Calculated properties

ScAl2 [Fd-3m], point defect Sc_Al; r2SCAN + dilute-defect thermodynamics (remark: not checked against measurements); effective formation energy at 300 °C in the stoichiometric crystal: 1.59 eV; effective defect formation energy E_f,eff from the local Arrhenius slope of concentration at 300 °C, off-stoichiometric with 0.2 at.% excess Al: 3.18 eV; effective defect formation energy E_f,eff from the local Arrhenius slope of concentration at 300 °C, off-stoichiometric with 0.2 at.% excess Sc: 0.00 eV
gallium-doped Al0.67Sc0.33N, hexagonal BN-like polymorph with planarity enforced, 16.7% cation-site doping, -1% biaxial strain relative to the wurtzite phase's (0001) plane, one Al24Sc16Ga8N48 SQS cell; r2SCAN+rVV10; cell volume normalized per cation site: 21.01 Å3; c/a axial ratio: 1.431; average in-plane normal stress, (σ_1 + σ_2)/2, tension positive: -30.7 GPa